{"formula": "reaction of MoF* with H* forming Mo* and HF* on Mo(111)", "xc": "RPBE//rev-vdW-DF2", "remark": "this method puts whole depositions too far uphill", "reaction energy (each species adsorbed separately) [eV]": 1.75}